Calculated properties

[PBEsol] InVCSn (space group P3m1, #156): near-Fermi-level density of states (DOS, window half-width ≈ 0.2 eV) = 0.696 states/eV per atom, average vF = 2.741 10⁵ m/s, spin polarisation near the Fermi level = 38.65 %, max. atomic spin moment ms = 0.574 μ_B